Within DFT-r2SCAN, IrSi (iridium monosilicide) (space group Pnma) (MnP-type structure, axes b < a < c, in tension along [010], other stresses relaxed) is found to have a lowest phonon frequency (over a small supercell's wavevectors without the translations, negative if imaginary, at 15% tensile strain) of 0.90 THz.
The complex formed by a Sc dopant on a Si site and interstitial O in 4H-silicon carbide (space group P6₃mc) (4H polytype, charge 0, spin 1/2, on the quasi-cubic site of Si, about Cs symmetry, nucleus: C with 1 O at 1.36 Å, 2 Si at 1.83 Å and 1 Sc at 2.42 Å, with the most spin) was studied in DD-PBE0 on HSE06 geometries, where its isotropic ¹³C hyperfine coupling a equals 60.0 MHz, its axial ¹³C hyperfine coupling b (A∥ = a + 2b) equals 59.1 MHz and its net spin on the atom (in its Voronoi cell) equals 0.591 electrons.